First-principles data

Q: What does r2SCAN+rVV10 give for a single Mo adatom on Cu(111) with Mg in a quarter of its top layer (remark: the added element's arrangement is assumed)?
A: The energy change for site exchange with a surface atom is -0.535 eV.

Task: estimate the HSE06 on r2SCAN geometries result for S substituting for N at the I2 intrinsic stacking fault on (0001) in hexagonal InN (space group P6$_3$mc, #186) (net charge +1 e) (remark: not checked against measurements).
Answer: dopant segregation energy at the site closest to the fault plane, taken from the side of the polar fault with the lower dopant energy, negative values meaning segregation is favored -0.027 eV and minimum segregation energy over sites near the planar fault, for the side of the polar fault on which the defect has the lower energy, negative if bound to the fault -0.041 eV

Q: What does DFT-r2SCAN give for near-interface oxygen vacancy in a-HfO$_2$/a-InGaZnO$_4$ (0.8 Å into the amorphous InGaZnO4 from interface 1, total charge +1, reaction: H in the O vacancy → the vacancy + H on a nearby anion) (remark: one path at one site in one model; may include a change elsewhere in the stack; only H's modes are counted; not checked against measurements)?
A: The ZPE correction to the forward barrier (H) is -0.067 eV, the ΔZPE of the forward barrier for D is -0.048 eV, the ΔZPE of the reverse barrier with hydrogen is -0.185 eV, the change in reverse barrier height due to zero-point energy, D case is -0.131 eV, the zero-point vibrational energy (ZPVE) correction to the energy of reaction, with H is 0.118 eV and the zero-point energy correction to the reaction energy, with deuterium is 0.083 eV.

Q: What does optB86b-vdW give for bilayer WS$_2$ on monolayer MoS$_2$ with the bottom-to-top stacking sequence AbA/BaB/AcA (stacking notation starts at the bottom, capitals mark anions, common in-plane lattice imposed on the layers) (remark: not checked against measurements)?
A: The calculated band-gap energy is 1.1 eV.

Q: What does DFT-r2SCAN give for the point defect P$_\text{Sc}$ in L12 Al$_3$Sc (remark: not checked against measurements)?
A: The algebraically smallest eigenvalue of P$_{ij}$, the elastic dipole tensor (positive if the crystal expands) is 0.0 eV, the P$_2$, elastic dipole tensor eigenvalue with P$_1$ ≤ P$_2$ ≤ P$_3$ (positive for expansion) is 4.0 eV and the highest principal component of the elastic dipole tensor, P$_{max}$ (positive for expansion of the host) is 4.0 eV.

Q: What does rev-vdW-DF2 give for SiHI3 adsorbed on Si/Ti-terminated C54-TiSi2(131) (axes a < b < c) (remark: this method missed its lab check on binding energies; an adsorbate has partly split; some starts fell apart, so it may be short-lived)?
A: The adsorption free energy in the harmonic approximation at 200 °C and 10 Pa is -1.33 eV, the adsorption free energy in the harmonic approximation at 300 °C and 10 Pa is -1.07 eV and the adsorption free energy in the harmonic approximation at 400 °C and 10 Pa is -0.82 eV.

Q: What does LAK give for a Ti vacancy in a stack of amorphous SiO2 between TiN(001) electrodes with 1.7 more O per nm² (electrode termination layer at interface 1, number of N neighbours = 5, sheet density 8.6×10¹³/cm²) (remark: one site in one model; only its sign was checked against measurements)?
A: The electron injection barrier shift (positive = EWF increase) is 0.09 eV.

Task: estimate the optB88-vdW//rev-vdW-DF2 result for the reaction CHOH* → CH* + OH* on Ru(10-11) (remark: the same calculation in rev-vdW-DF2 missed its lab check).
Answer: forward activation barrier from the adsorbed reactant 0.23 eV

Q: What does DFT-r2SCAN give for the point defect F$_\text{O}$ in alpha-quartz GeO$_2$ (net charge -1 e)?
A: The net atomic charge from Bader analysis for one Ge atom 1.4 Å from the center of the defect is 2.14 e, the net atomic charge from Bader analysis for one Ge atom 2.1 Å from the center of the defect is 1.76 e, the net atomic charge from Bader analysis for one O atom 2.5 Å from the center of the defect is -1.24 e, the net atomic charge from Bader analysis for one O atom 2.6 Å from the center of the defect is -1.26 e, the net atomic charge from Bader analysis for one O atom 2.8 Å from the center of the defect is -1.26 e and the net atomic charge from Bader analysis for one Ge atom 3.0 Å from the center of the defect is 2.51 e.

Task: estimate the B2GP-PLYP-D3(BJ)//ωB97X-D3(BJ) result for the gas-phase dissociative ionization e⁻ + ReO(OMe) → ReO + OCH3⁺ (rearranged) + 2 e⁻ (remark: not checked against measurements; a ground state's spin is unsure; lacks the spin-orbit correction).
Answer: thermodynamic threshold (T = 0 K) 11.97 eV

Task: estimate the ωB97X-D3(BJ) result for gaseous HfCpH2 (name: (cyclopentadienyl)dihydridohafnium).
Answer: zero-point energy E$_{ZP}$ 2.571 eV

Task: estimate the scalar-relativistic r2SCAN result for an isolated pair of neutral S and Ag atoms (lowest electronic state found, relative to the separate atoms) (remark: not checked against measurements).
Answer: interatomic potential at 1.2 Å 41.55 eV, interatomic potential at 1.3 Å 26.07 eV, interatomic potential at 1.4 Å 15.96 eV, interatomic potential at 1.5 Å 9.251 eV, interatomic potential at 1.6 Å 4.801 eV and interatomic potential at 1.8 Å -0.005 eV

Q: What does rev-vdW-DF2 give for the Co(SiF$_3$)(CO)$_4$ crystal (molecular crystal, space group Cmce, 4 formula units per primitive cell) (remark: this method missed its lab check on differences between like compounds; melting and decomposition are ignored; this method overstates metal-organics' vapor pressures, on average over tenfold; this functional's sublimation energies depend on the pseudopotentials)?
A: The log10 VP (Pa, -75 °C) is -0.7, the log10 VP (Pa, -25 °C) is 2.5, the log10 VP (Pa, 25 °C) is 4.6 and the temperature at which the vapour pressure of the solid reaches 1 Torr is 241 K.

Task: estimate the r2SCAN+rVV10 result for (001)-oriented polar orthorhombic Hf$_{0.5}$Zr$_{0.5}$O$_2$ (space group Pca2_1) between short-circuited (110)-oriented tungsten electrodes (8 cation planes thick, ordered alloy, bcc W strained to fit the film, abrupt single-domain model, polarization counted from cubic fluorite, with 1/6 O removed for each outermost cation at its top interface, polarized away from the top interface, planes counted from the interface that the polarization points away from) (remark: not checked against measurements).
Answer: local cation–anion polar displacement normal to the interface at cation plane 2 0.30 angstrom, local cation–anion polar displacement normal to the interface at cation plane 3 0.31 angstrom, local cation–anion polar displacement normal to the interface at cation plane 4 0.31 angstrom, local cation–anion polar displacement normal to the interface at cation plane 5 0.31 angstrom, local cation–anion polar displacement normal to the interface at cation plane 6 0.32 angstrom and local cation–anion polar displacement normal to the interface at cation plane 7 0.32 angstrom

Task: estimate the RPBE-D3//r2SCAN+rVV10 result for SiMe4 adsorbed on bare amorphous InGaZnO4 (associative (non-dissociative) adsorption at 0.86 nm⁻²) (remark: not checked against measurements; one small patch, and a learned potential made the glass).
Answer: E$_{ads}$ (negative for stable adsorption) -0.80 eV

Task: estimate the r2SCAN+rVV10//rev-vdW-DF2 result for W(CH$_3$)$_4$* → W(CH$_3$)$_3$* + CH$_3$* on Si-terminated tetragonal WSi$_2$(112) (remark: this method puts whole depositions too far uphill).
Answer: energy of reaction with all species adsorbed separately -1.14 eV

Q: What does harmonic transition-state theory on RPBE//rev-vdW-DF2 give for the reaction Mo(PhEt)2* → Mo(cyclo[C(CHCH3)CHCHCHCHCH])(PhEt)* + H* on Mo(110) precovered with 4.6 NH per nm² (1.75 nm² cell, PhEt: ethylbenzene) (remark: any barrier to entering the layer is left out; may be too fast, as any rise to the separated fragments isn't counted)?
A: The log10 of the reactive sticking coefficient at 300 °C, neglecting site blocking by the layer is -17.8.

Task: estimate the DFT-r2SCAN result for polar orthorhombic (Pca21) ZrO2 with Ce on 12.5% of the cation sites, with the dopants filling adjacent cation planes in turn, normal to the polar phase's a axis (stress-free, Zr28Ce4O64 cell, uniform polarization reversal with oxygen crossing the cation planes, through Pbcm) (remark: the same calculation in r2SCAN+rVV10 missed its lab check; real films switch at far lower fields).
Answer: homogeneous-switching coercive field from the path's steepest slope, forward 13.2 MV/cm and theoretical intrinsic coercivity from the steepest slope of the polarization-reversal path, backward 13.2 MV/cm

Q: What does rev-vdW-DF2//r2SCAN+rVV10 give for the etch step (*Ge)2GeF2 + H2O(g) → (*Ge)GeF2(OH) + *GeH (H2O breaking the Ge-Ge back bond; once the site has reacted with 1 HF) on Ge(100)-(2×1), with one H on each dimer atom (1.28 nm² cell) (remark: not checked against measurements)?
A: The pre-reaction adsorption energy (negative = favorable) is -0.33 eV and the product energy relative to the separated reactants is 0.29 eV.

Task: estimate the ωB97M-V/SMD//B3LYP-D4 with no outer waters result for the [HfF$_6$]²⁻ dianion in the aqueous phase (geometry: octahedral, multiplicity: 1).
Answer: HOMO energy level (E$_{HOMO}$) -11.997 eV, LUMO energy (may be a diffuse state) 1.024 eV, continuum solvation energy -810.1 kJ/mol and μ (center-of-mass origin) 0.01 D

Task: estimate the RPBE result for O trapped at a vacancy in Co (space group P63/mmc) (ferromagnetic) (remark: not checked against measurements).
Answer: base-10 logarithm of the number of vacancies per host atom needed to bind half of the oxygen atoms at 100 °C -15.5, base-10 logarithm of the number of vacancies per host atom needed to bind half of the oxygen atoms at 400 °C -9.0 and base-10 logarithm of the number of vacancies per host atom needed to bind half of the oxygen atoms at 800 °C -6.0

Q: What does DD-RSH-CAM + a hydrogenic model with r2SCAN's band mass give for the point defect Mg$_\text{In}$ in InP (remark: this method missed its lab check)?
A: The trap level E$_t$ − E$_v$ (0/−) is 0.04 eV and the trap depth E$_c$ − E$_t$ (0/−) is 1.41 eV.
Experiment gives InP (F-43m) a defect level above the valence band of 41 meV, or 0.041 eV (for Mg, shallow acceptor, cation site).

Q: What does B2GP-PLYP-D3(BJ)//ωB97X-D3(BJ) give for the H$_2$O⁺ + BCl$_2$ + 2e⁻ fragmentation channel of gas-phase BCl$_2$(OH$_2$) under electron impact (remark: not checked against measurements)?
A: The thermodynamic threshold (T = 0 K) is 12.75 eV.

Task: estimate the r2SCAN on r2SCAN+rVV10 geometries result for a C atom (in C9H15Pt; bonded to 3 H and Pt; C-Pt 2.04 Å; one of 2 alike) of the adsorbed product of the step Pt(MeCp)Me3 → C9H15Pt* + H* (Pt(MeCp)Me3 dissociates at a C-H bond of the ring's methyl) on bare Ir(111) (coverage 0.98 per nm²) (remark: the product may have lower forms).
Answer: ground-state q$_{Bader}$(C) -0.11 e

Q: What does rev-vdW-DF2//r2SCAN+rVV10 give for the etch step (*Si)2(*SiH)SiH + HCl(g) → (*Si)(*SiH)SiHCl + *SiH (HCl breaking the Si-Si back bond; doped with As; As in place of a subsurface Si, two bonds from the site) on Si(100)(2×1) with two H atoms per dimer (one on each Si) (lateral cell size: 1.18 nm²) (remark: not checked against measurements; a state is metallic, and so sensitive to the k-mesh)?
A: The pre-reaction adsorption energy (negative = favorable) is -0.18 eV and the reaction energy at the most favourable site found (product relative to separated reactants) is -0.16 eV.

Q: What does DFT-r2SCAN give for Si3Ge (P-4m2) with Al on 2.08% of the Si sites (7.5×10²⁰ cm⁻³) (ordered alloy, periodic array of neutral dopants, site beside 2 Si and 2 Ge, at the undoped r2SCAN lattice, site symmetry mm2, no spin-orbit coupling) (remark: the same calculation in HSE06 missed its lab check; another form is close in energy, and other methods may prefer it)?
A: The hole optical effective mass is 0.351 m_e and the bare plasma energy is 1.72 eV.

Task: estimate the DFT-HSE06 result for the (Va$_\text{Hf}$–Va$_\text{O}$) defect complex in orthorhombic HfO$_2$ (space group Pca2$_1$, #29) (charge -1, spin 1/2, on the O site with 3 Hf at a mean 2.10 Å, about C1 symmetry, nucleus: O with 3 Hf at 2.06 to 2.21 Å and 1 O at 2.22 Å, 2.22 Å from the atom with the most spin) (remark: this charge is never the stable one; the electron may be partly the host's own).
Answer: isotropic ¹⁷O hyperfine constant A$_{iso}$ -54.6 MHz, axial component of the ¹⁷O hyperfine tensor, (A∥ − A$_{iso}$)/2 -45.8 MHz, e²qQ/h for ¹⁷O -3.85 MHz, η$_{EFG}$ 0.21, spin density integrated over the atom's Voronoi cell 0.275 electrons and net s-electron spin within the atom's projector augmented-wave sphere 0.009 electrons

Q: What does HSE06-D3(BJ)//r2SCAN+rVV10 with a ωB97M-V cluster correction give for the etch step (*NH)(*O)2SiF + HF(g) → (*NH)(*O)SiF2 + *OH (HF breaking the Si-O back bond; NH in place of one of the site's O neighbours) on OH-terminated SiO$_2$(101) (α-cristobalite, single silanols, 4.9 OH nm⁻²) (lateral cell size: 1.63 nm²) (remark: not checked against measurements)?
A: The pre-reaction adsorption energy (negative = favorable) is -0.63 eV and the product energy relative to the separated reactants is 0.40 eV.

Q: What does DFT-r2SCAN give for N occupying the oxygen site in amorphous 2:3:1 In-Ga-Zn oxide (at an O site with original Ga–O bonds of 1.95 and 2.12 Å and In–O bonds of 2.13 and 2.30 Å) (remark: a learned potential made the glass; not checked against measurements, and a related check on crystals missed; one site in one model)?
A: The trap level E$_t$ − E$_v$ (+/−) is 0.65 eV.

Q: What does DFT-r2SCAN give for a Si dangling bond (backed by three Si, a model of the Pb1 centre) near the interface of SiO2 on Si(001) under 1.5% biaxial compression (1.0 Å into the Si from interface 1, Fermi level at the VBM of Si, against H2 molecules) (remark: one site in one model; not checked against measurements)?
A: The defect formation energy from the H-passivated site, charge state +1 is 1.14 eV, the defect formation energy from the H-passivated site, charge state 0 is 0.93 eV and the defect formation energy from the H-passivated site, charge state -1 is 1.64 eV.

Q: What does r2SCAN + harmonic transition-state theory give for an N dangling bond (backed by two Si and one Ga) near the interface of Si3N4 on the polar faces of Al0.25Ga0.75N (1.1 Å into the amorphous Si3N4 from interface 1, the metal face, (0001), of Al0.25Ga0.75N against Si3N4, total charge 0, reaction: N-H + H′2 → N-H′ + HH′) (remark: one path at one site in one model; an end point may not be fully relaxed; more than one step, with one saddle converged; only H's modes are counted; no tunnelling; not checked against measurements)?
A: The KIE (k$_H$/k$_D$) of the reverse reaction at 125 °C is 2.7 and the KIE (k$_H$/k$_D$) of the reverse reaction at 400 °C is 2.2.

Q: What does DFT-r2SCAN give for the point defect Zr$_\text{Ga}$ in GaN (most stable geometry for each charge state) (remark: not checked against measurements)?
A: The min eig(P$_{ij}$), elastic dipole tensor, q = +1, E$_F$ − E$_{VBM}$ = 0 (positive for expansion) is 5.6 eV, the intermediate principal value of the elastic dipole tensor (positive = expansive) for charge state +1, Fermi level at the VBM is 12.1 eV and the maximum principal elastic dipole, charge +1, E$_F$ − E$_{VBM}$ = 0 (positive for expansion) is 12.1 eV.